{"compound": "elementary step cyclo[CH2CH2CH2CH2CH2CH2CH2CH2]* → cyclo[CH2CH2CH2CH2CH2CH2CH2CH]* + H* over Si-terminated PtSi(011) (lattice parameters b < a < c)", "method": "r2SCAN+rVV10//rev-vdW-DF2", "remark": "the same calculation in rev-vdW-DF2 missed its lab check", "E_a from the adsorbed reactant [eV]": 1.09, "transition-state energy referenced to the vapour-phase reactant [eV]": 0.43}
{"compound": "the aqueous cleavage of the Zr-O bond of Zr(OH)3-OZr(OH)3 (a cluster model of ZrO2) by NH3", "system": "3 further explicit waters, etchant at 1 mol/L, a path on which the metal first binds the new group", "method": "ωB97M-V/C-PCM//B3LYP-D4", "remark": "this method missed its lab check; the change with temperature is unreliable; the metal has fewer neighbors than in many solids, so may react far more easily than its film; the metal may hold too few waters; ωB97M-V's barriers on metals are below measured ones; forms with a further bridge, which can be much lower, were left out", "log10 of the Eyring rate constant per bond (s⁻¹) at 80 °C and 1 M etchant": 0.7}